First-principles data

1. clean Si(001)-2×1, reaction Si2H6(g) → Si2H5* + H* (dissociative adsorption) at neighbouring atoms of two dimers in one row (bare Si and bare Si), 2.36 nm² cell: r2SCAN+rVV10 Si-Si distance at the transition state (a bond that the reaction forms) 2.98 Å, H-Si distance at the transition state (a bond that the reaction forms) 1.83 Å, Si-H distance at the transition state (a bond that the reaction breaks) 1.62 Å, lower bound on the transition state's imaginary frequency 81 cm-1